Computed values

Calculations on In3Co3Ni4 (P2/m) with r2SCAN meta-GGA yield an electronic density of states near the Fermi level (within about 0.4 eV) of 0.662 states/eV per atom, a DOS spin polarization near E_F of -36.53 % and a maximum local spin moment of 2.141 Bohr magnetons.
Calculations on Ca_{La}^0 in BiCoLa2Ca (P4/mmm) (supercell of 30 atoms) with HSE12 yield an electronic density of states near the Fermi level (within about 0.4 eV) of 0.435 states/eV per atom.
Calculations on NbSe2 (P63/mmc) with optB88-vdW yield an electronic density of states near the Fermi level (within about 0.4 eV) of 0.642 states/eV per atom.
Calculations on V_{Au}^0 in Au2Nb (I4/mmm) (supercell of 27 atoms) with HSE06 hybrid DFT yield an electronic density of states near the Fermi level (within about 0.4 eV) of 0.601 states/eV per atom.
Calculations on Ru6TaHf5 (Immm) with DFT (PBEsol) yield an electronic density of states near the Fermi level (within about 0.4 eV) of 0.470 states/eV per atom.
Calculations on Ca_{Sr} (12-fold site) in Sr3Ba11 (C2/m) (1-in-6 replacement) with HSE06 hybrid DFT yield an electronic density of states near the Fermi level (within about 0.4 eV) of 1.518 states/eV per atom.
With r2SCAN+rVV10, we obtain for Ga substituting for Sn (14-fold site) in Nb4Sn3 (I4/mmm) (1 in 15) an electronic density of states near the Fermi level (within about 0.4 eV) of 0.535 states/eV per atom.
Calculations on Au2Mg4Ca (P4_2/mnm) with vdW-DF-cx yield an electronic density of states near the Fermi level (within about 0.4 eV) of 0.414 states/eV per atom.
With optB86b-vdW, we obtain for SnPtMg (F-43m) an electronic density of states near the Fermi level (within about 0.4 eV) of 0.426 states/eV per atom.
Calculations on Ni_{Ir} in Ir2Ta2La (I4/mmm) (Ni doping level: 5.56%) with HSEsol yield an electronic density of states near the Fermi level (within about 0.4 eV) of 0.496 states/eV per atom.
Calculations on Pd9VNb2 (P4/mmm) with r2SCAN meta-GGA (remark: doubtful: the average over energy may be far from the value at the Fermi level itself, and can even change the other way) yield an electronic density of states near the Fermi level (within about 0.4 eV) of 0.647 states/eV per atom and a DOS spin polarization near E_F of 32.96 %.
Calculations on Ta2CSeTe (P3m1) with HSE06+D3(BJ) yield an electronic density of states near the Fermi level (within about 0.4 eV) of 0.174 states/eV per atom.
Calculations on Cd_{Mg} (site 2 of 2) in Rh4FeZrMg2 (P4/mmm) (1-in-8 replacement) with r2SCAN+rVV10 yield an electronic density of states near the Fermi level (within about 0.4 eV) of 0.271 states/eV per atom, a DOS spin polarization near E_F of 2.91 %, a net spin magnetic moment per cell of 17.19 Bohr magnetons and a maximum local spin moment of 3.503 Bohr magnetons.
With r2SCAN meta-GGA, we obtain for VScO3 (R3c) an electronic density of states near the Fermi level (within about 0.4 eV) of 0.257 states/eV per atom, a DOS spin polarization near E_F of 100 %, a maximum local spin moment of 1.836 Bohr magnetons and an alloy formation enthalpy from the R-3c parent compounds V2O3 and Sc2O3 of 17.52 meV/atom.
With r2SCAN meta-GGA, we obtain for Zr_{Hf} in Nb4HfC3 (P6_3/mmc) (Zr doping level: 16.7%) an electronic density of states near the Fermi level (within about 0.4 eV) of 0.532 states/eV per atom.
With DFT (PBEsol), we obtain for Mg_{Sc} in NiAs-type ScTe (P6_3/mmc) (Mg doping level: 5.56%) an electronic density of states near the Fermi level (within about 0.4 eV) of 0.745 states/eV per atom.